Crystal	System	Theory	Remark	Mg 2p3/2 BE (vs. E_vac of the adsorbate-free surface, one-point calibration to experiment) [eV]
pristine MgO (100) facet	surface Mg atom (bonded to 3 O, and to Cl of the adsorbate; 0.4 Å above the adsorbate-free surface's top heavy atom) beside the adsorbed product of the step TiCl4 → TiCl3* + Cl*, coverage 0.71 per nm²	PBEsol ΔSCF on r2SCAN+rVV10 geometries	its lab check passed, but had no case like this; its calibration, in a metal, may not carry over; the product may have lower forms	53.51